At the r2SCAN meta-GGA level, RbNaMg<sub>2</sub>P<sub>2</sub> (space group P4mm) shows a volume per atom of 25.1 A^3/atom. At the PBE0+SOC level, BiGaF6 (space group R-3) (remark: doubtful: the k-points may have missed a band edge, or a crossing of bands) shows a calculated bandgap energy of 6.28 eV. At the HISS level, Ti<sub>2</sub>PtS<sub>3</sub>Se<sub>3</sub> (space group P3m1) (using the Sn<sub>2</sub>PtS<sub>3</sub>Se<sub>3</sub> cell parameters) shows a calculated bandgap energy of 1.05 eV. According to BEEF-vdW, Ba3PtO4 (space group I4/mmm) (-0.5% biaxial strain in the (001) plane) has an energy relative to the unstrained structure of 0.889 meV/atom and a mean in-plane normal stress in the tension-positive convention of -1.409 GPa. According to HSE06 hybrid DFT, Sr<sub>2</sub>MnO<sub>2</sub>Cl<sub>2</sub> (space group I4/mmm) (uniaxial strain ε = +0.8% along [001]) has a net spin moment of 0.71 μ_B/atom. According to PET-OMAD-S (machine-learned potential), Hg2CdZnTe4 (space group I-4) has an arithmetic mean of the Voigt and Reuss shear moduli of 14.18 GPa, a Hill-averaged Young's modulus of 38.25 GPa, an elastic stiffness c11 of 53.04 GPa, an elastic stiffness c12 of 36.90 GPa, an elastic stiffness c13 of 36.98 GPa and an elastic stiffness c33 of 52.96 GPa. At the GGA-PBEsol level, La<sub>2</sub>LuAlO<sub>6</sub> (space group P2<sub>1</sub>/c) shows a formation enthalpy of -3.43 eV/atom. At the MS-B86bl level, V<sub>2</sub>Pd (space group P4/nmm) (at 2 GPa) shows a calculated bandgap energy of 0.00 eV.